Calculated properties

Task: estimate the LDA result for a substitutional N impurity at the O site (site 3 of 3) in Ag9Ge2O8I (C2/m, #12) (substituted fraction x = 1/16).
Answer: near-Fermi-level density of states (DOS, window half-width ≈ 0.4 eV) 0.312 states/eV per atom

Task: estimate the PBEsol result for a neutral Fe-on-Zr antisite defect in Fe4ZrP2 (P4_2/mnm, #136) (28-atom simulation cell).
Answer: near-Fermi-level density of states (DOS, window half-width ≈ 0.4 eV) 1.037 states/eV per atom, spin polarisation in the vicinity of the Fermi level -6.39 %, net spin magnetic moment per cell 12.69 Bohr magnetons and largest local spin magnetic moment μ_spin 2.694 Bohr magnetons

Task: estimate the LDA result for AlWTa2 (P4/mmm, #123).
Answer: near-Fermi-level density of states (DOS, window half-width ≈ 0.4 eV) 0.610 states/eV per atom

Q: What does r2SCAN give for a neutral vacancy on the N sublattice (next to 2 Hf and 4 Zr) in Zr2Hf2N3 (P-1, #2) (28-atom simulation cell)?
A: The near-Fermi-level density of states (DOS, window half-width ≈ 0.4 eV) is 0.380 states/eV per atom.

Q: What does LDA give for CoFeCuGe2 (Pmma, #51)?
A: The near-Fermi-level density of states (DOS, window half-width ≈ 0.4 eV) is 0.663 states/eV per atom.

Q: What does LDA give for ZnTi3N (R-3m, #166)?
A: The near-Fermi-level density of states (DOS, window half-width ≈ 0.4 eV) is 0.720 states/eV per atom.

Q: What does PBEsol give for a substitutional Zr impurity at the Y site in Ga2Fe2YC (P4/mmm, #123) (substituted fraction x = 1/4)?
A: The near-Fermi-level density of states (DOS, window half-width ≈ 0.4 eV) is 0.672 states/eV per atom.

Q: What does HSEsol give for a substitutional Mn impurity at the Co site in Cu2Ni2Co (P-3m1, #164) (substituted fraction x = 1/7) (remark: doubtful: the cells may be in different spin or electronic states, so their differences needn't come from the stated change)?
A: The near-Fermi-level density of states (DOS, window half-width ≈ 0.4 eV) is 0.284 states/eV per atom, the spin polarisation in the vicinity of the Fermi level is -26.05 %, the net spin magnetic moment per cell is 27.04 Bohr magnetons and the largest local spin magnetic moment μ_spin is 3.882 Bohr magnetons.